* orthorhombic Ba₂Sb₂Te₅ (No. 55): r2SCAN meta-GGA formation energy -1.01 eV per atom
* NbCO4 (P42/mnm): r²SCAN+rVV10 formation energy -2.16 eV per atom